{"compound": "Ag2GeP2", "space_group": "I-42d", "method": "r2SCAN meta-GGA", "states at the Fermi level per eV per atom of its element (Ag 4d)": 0.001, "states at the Fermi level per eV per atom of its element (Ge 4s)": 0.001, "states at the Fermi level per eV per atom of its element (Ge 4p)": 0.00, "states at the Fermi level per eV per atom of its element (P 3p)": 0.006}
{"compound": "K2Cd(SeO3)2", "space_group": "R-3m", "method": "r2SCAN meta-GGA", "computed least direct gap [eV]": 4.71}
{"compound": "Rb2CdSnO4", "space_group": "I-4", "method": "r2SCAN shifted to the HSE06 gap", "refractive index at 589 nm (across c)": 1.85, "refractive index at 589 nm (along c)": 1.81}
{"compound": "BaAuF6", "space_group": "P-1", "method": "r2SCAN meta-GGA", "largest spin moment within a sphere [μB]": 0.40}
{"compound": "Ba2FeO4", "space_group": "I4/mmm", "method": "r2SCAN+U", "permittivity at 633 nm (ε1)": 6.1, "permittivity at 633 nm (ε2)": 2.2}
{"compound": "NaCr3O8", "space_group": "C2/m", "method": "r2SCAN+U", "electrons per atom (filled shells, Cr 3d)": 3.9, "band centre from the valence band top (filled shells, Cr 3d) [eV]": -3.80, "electrons per atom (filled shells, O 2p)": 4.7, "band centre from the valence band top (filled shells, O 2p) [eV]": -2.99}
{"compound": "SrPd3Ge2", "space_group": "Imma", "method": "r2SCAN meta-GGA", "remark": "metallic, and in good metals electrons carry most of the heat", "bulk over shear modulus": 2.63, "longitudinal sound speed [km/s]": 4.41, "transverse sound speed [km/s]": 2.21, "mean sound speed [km/s]": 2.48, "Debye temperature [K]": 279, "minimum lattice thermal conductivity [W/(m K)]": 0.70}
{"compound": "yttrium orthophosphate", "space_group": "Cmcm", "method": "r2SCAN meta-GGA", "hole mass (along a) [m_e]": 1.4, "hole mass (along b) [m_e]": 4.0, "hole mass (along c) [m_e]": 8.2}
{"compound": "MnAs2O7", "space_group": "P21", "method": "r2SCAN+U", "remark": "Some of its fitted couplings may be false, so none of these values can be relied on", "Curie Weiss temperature [K]": -5.0}
{"compound": "TiFeRhGe", "space_group": "F-43m", "method": "r2SCAN meta-GGA", "states at the Fermi level [per eV per atom]": 0.30}
{"compound": "Ag3AsSe3", "space_group": "C2/c", "method": "r2SCAN meta-GGA", "energy above hull [meV/atom]": 6, "cohesive energy [eV/atom]": 2.87, "density [g/cm³]": 6.24}
{"compound": "calcium ruthenium trioxide", "space_group": "I4/mcm", "method": "r2SCAN meta-GGA", "site moments (Ru) [μB]": 1.12}